1. amorphous HfO2 with 6.7 OH per nm², reaction O-H* + Ru(tmm)(CO)3 → O-Ru(CO)3(tmm·H)* (Ru(tmm)(CO)3 = tricarbonyl(trimethylenemethane)ruthenium) at a full inhibitor layer of butylphosphonic acid (bound by BuPO3H2 + OH* → PC4H10O3* + H2O; 3.3 per nm²), less one molecule per cell,, 1.19 nm² cell, gas at 10 Pa: transition-state theory on optB88-vdW//r²SCAN+rVV10 (remark: not checked against measurements; from a constrained structure, not a true saddle; one patch of a glass that a learned potential made; the true top may be higher; with estimated vibrations) Arrhenius Ea of the reaction from the adsorbed state at 250 °C 1.15 eV, log10(k/s⁻¹) from the adsorbed state at 250 °C 0.8, log₁₀ of the forward reaction rate per surface site (s⁻¹) at 250 °C, back reaction ignored -3.0
2. OH-terminated amorphous Al₂O₃ (7.2 OH nm⁻²), reaction OH* + PhPO3H2 → C6H6O3P* + H2O (PhPO3H2 = phenylphosphonic acid), 10 Pa gas pressure, 1.11 nm² cell: transition-state theory on rev-vdW-DF2//r²SCAN+rVV10 (remark: this method missed its lab check on sticking probabilities; includes a surface proton's move; one patch of a glass that a learned potential made; the slab has a lower form; with estimated vibrations) Arrhenius Ea of the reaction from the adsorbed state at 250 °C 0.56 eV, log10(k/s⁻¹) from the adsorbed state at 250 °C 8.9
3. a-Si₃N₄ slab terminated by NH₂ (4.3 nm⁻²) and NH (4.3 nm⁻²), reaction [C5HF6O2]* + Mo(CO)6 → [C5HF6O2]Mo(CO)5* + CO at a full inhibitor layer of hexafluoroacetylacetone (enol) (bound by Hhfac + NH2* → C5HO2F6* + NH3; 1.7 per nm²), 10 Pa gas pressure, 1.16 nm² cell: transition-state theory on rev-vdW-DF2//r²SCAN+rVV10 (remark: not checked against measurements; its edge-sharing tetrahedra may be unusually reactive; one patch of a glass that a learned potential made; the slab has a lower form; with estimated vibrations) Arrhenius Ea of the reaction from the adsorbed state at 250 °C 1.67 eV, log10(k/s⁻¹) from the adsorbed state at 250 °C -3.8, log kb (base 10, backward reaction, s⁻¹) at 250 °C 7.2, log10 of the fraction of impinging molecules that react at 250 °C -17.9
4. amorphous SiO2 with 4.1 OH per nm², reaction O-H* + MoCl5 → O-MoCl4* + HCl at a full inhibitor layer of 1,3-dimethylimidazol-2-ylidene (bound by IMe + H* → C5H9N2*; 0.7 per nm²), 1.45 nm² cell, gas at 10 Pa: transition-state theory on HSE06-D3(BJ)//r²SCAN+rVV10 (remark: not checked against measurements; one patch of a glass that a learned potential made; the slab has a lower form; with estimated vibrations) Arrhenius Ea of the reaction from the adsorbed state at 400 °C 2.02 eV, log10(k/s⁻¹) from the adsorbed state at 400 °C -1.9, log kb (base 10, backward reaction, s⁻¹) at 400 °C 9.5, log10 of the fraction of impinging molecules that react at 400 °C -2.6
5. bare (0001) face of ruthenium, reaction HfCp(OMe)3 → C8H13HfO3* + H* (by C-H scission; HfCp(OMe)3 = (cyclopentadienyl)trimethoxohafnium) at a full inhibitor layer of aniline (bound by aniline → C6H6N* + ½ H2; 1.9 per nm²), less one molecule per cell,, 10 Pa gas pressure, 1.57 nm² cell: transition-state theory on r²SCAN+rVV10 (remark: not checked against measurements; with estimated vibrations) Arrhenius Ea of the reaction from the adsorbed state at 250 °C 0.24 eV, log10(A / s⁻¹) for the reaction from the adsorbed state at 250 °C 13.1, log10(k/s⁻¹) from the adsorbed state at 250 °C 10.8, log kb (base 10, backward reaction, s⁻¹) at 250 °C 3.4, log10 of the fraction of impinging molecules that react at 250 °C 0.0
6. bare (110) face of copper, reaction Hf(NMe2)4 → C8H23HfN4* + H* (by C-H scission; Hf(NMe2)4 = tetrakis(dimethylamido)hafnium) at a full inhibitor layer of butanethiol (bound by BuSH → C4H9S* + ½ H2; 5.6 per nm²), less one molecule per cell,, 10 Pa gas pressure, 1.08 nm² cell: transition-state theory on optB88-vdW//r²SCAN+rVV10 (remark: not checked against measurements; the inhibitors move aside, over an unknown barrier; with estimated vibrations) Arrhenius Ea of the reaction from the adsorbed state at 250 °C 2.06 eV, log10(k/s⁻¹) from the adsorbed state at 250 °C -10.0, log10 of the fraction of impinging molecules that react at 250 °C -20.3
7. bare (110) face of tungsten, reaction AlMe2(OiPr) → AlC4H10O* + CH3* (AlMe2(OiPr) = isopropoxodimethylaluminium) at a full inhibitor layer of butanethiol (bound by BuSH → C4H9* + S* + ½ H2; 2.7 per nm²), 10 Pa gas pressure, 1.48 nm² cell: transition-state theory on r²SCAN+rVV10 (remark: not checked against measurements; from a constrained structure, not a true saddle; the inhibitors move aside, over an unknown barrier; the top may be a constrained point on the way into the layer; with estimated vibrations) Arrhenius Ea of the reaction from the adsorbed state at 250 °C 0.68 eV, log10(A / s⁻¹) for the reaction from the adsorbed state at 250 °C 13.5, log10(k/s⁻¹) from the adsorbed state at 250 °C 6.9, log kb (base 10, backward reaction, s⁻¹) at 250 °C -1.2, log₁₀ of the forward reaction rate per surface site (s⁻¹) at 250 °C, back reaction ignored -1.4
8. bare (110) face of molybdenum, reaction [CH2O]* + Mo(NtBu)2(NMe2)2 → NMe2* + [CH2O]Mo(NtBu)2(NMe2)* (Mo(NtBu)2(NMe2)2 = bis(tert-butylimido)bis(dimethylamido)molybdenum) at a full inhibitor layer of trimethoxy(propyl)silane (bound by Si(nPr)(OMe)3 → SiC5H13O2* + CH2O* + ½ H2; 2.0 per nm²), less one molecule per cell,, 10 Pa gas pressure, 1.54 nm² cell: transition-state theory on optB88-vdW//r²SCAN+rVV10 (remark: not checked against measurements; with estimated vibrations) Arrhenius Ea of the reaction from the adsorbed state at 250 °C 1.08 eV, log10(k/s⁻¹) from the adsorbed state at 250 °C -1.0, log kb (base 10, backward reaction, s⁻¹) at 250 °C 2.6, log₁₀ of the forward reaction rate per surface site (s⁻¹) at 250 °C, back reaction ignored -3.7
9. OH-terminated amorphous TiO₂ (4.1 OH nm⁻²), reaction [C4H9S]* + MoCl5 → Cl* + [C4H9S]MoCl4 at a full inhibitor layer of butanethiol (bound by BuSH + OH* → C4H9S* + H2O; 2.7 per nm²), 10 Pa gas pressure, 1.46 nm² cell: transition-state theory on rev-vdW-DF2//r²SCAN+rVV10 (remark: not checked against measurements; from a constrained structure, not a true saddle; one patch of a glass that a learned potential made; the products lie above the transition state; with estimated vibrations) Arrhenius Ea of the reaction from the adsorbed state at 400 °C 0.20 eV, log10(k/s⁻¹) from the adsorbed state at 400 °C 11.7, log10 of the fraction of impinging molecules that react at 400 °C 0.0
10. clean TiN(100), reaction [C4H7O]* + Mo(NtBu)2(NMe2)2 → NMe2* + [C4H7O]Mo(NtBu)2(NMe2)* (Mo(NtBu)2(NMe2)2 = bis(tert-butylimido)bis(dimethylamido)molybdenum) at a full inhibitor layer of butanal (bound by butanal → C4H7O* + ½ H2; 5.6 per nm²), less one molecule per cell,, 10 Pa gas pressure, 1.78 nm² cell: transition-state theory on optB88-vdW//r²SCAN+rVV10 (remark: not checked against measurements; an unconfirmed saddle; with estimated vibrations) Arrhenius Ea of the reaction from the adsorbed state at 250 °C 2.25 eV, log10(k/s⁻¹) from the adsorbed state at 250 °C -13.1, log10 of the fraction of impinging molecules that react at 250 °C -23.5